Calculated properties

- LiAlC2O6 (space group R-3): DFT-PBEsol (remark: without LO-TO splitting) top optical phonon 1446 cm-1
- cubic krypton (space group Pm3̄n, No. 223): r²SCAN+D3(BJ) (remark: without LO-TO splitting) top optical phonon 75 cm-1
- ZnAlSbTe (space group R3m): DFT-r2SCAN (remark: without LO-TO splitting) top optical phonon 320 cm-1
- trigonal Hf₂Ti₂SSe₇ (space group P3m1, No. 156), +2% biaxial strain in the (0001) plane, other dimensions held: r²SCAN+D3(BJ) (remark: without LO-TO splitting) top optical phonon 309 cm-1
- SnSi3Ge6 (space group Cm), at 4 GPa: DFT-PBEsol (remark: without LO-TO splitting) top optical phonon 417 cm-1
- ZnSiSb2 (space group Pna21): PET-MAD-S 1.6 (machine-learned potential) (remark: without LO-TO splitting) top optical phonon 346 cm-1
- W3MoRu2 (space group Cmmm), on the lattice of Nb3MoRu2: DFT-PBEsol (remark: without LO-TO splitting) top optical phonon 222 cm-1
- SmGaSe2 (space group Pm): MACE-MPA-0 (machine-learned potential) (remark: without LO-TO splitting) top optical phonon 204 cm-1
- hexagonal TiCo₅ (space group P6̄2m, No. 189): PET-OMat-S (machine-learned potential) (remark: without LO-TO splitting) top optical phonon 264 cm-1
- C54 titanium digermanide, +1% biaxial strain in the (001) plane: DFT-HSE06 (remark: without LO-TO splitting) top optical phonon 320 cm-1
- monoclinic SnSi₃ (space group Cm, No. 8), +1.5% biaxial strain in the (001) plane: SevenNet-0 (machine-learned potential) (remark: without LO-TO splitting) top optical phonon 416 cm-1
- trigonal Sc₃MoSn₂N₂ (space group P3m1, No. 156): DFT-PBEsol (remark: without LO-TO splitting) top optical phonon 576 cm-1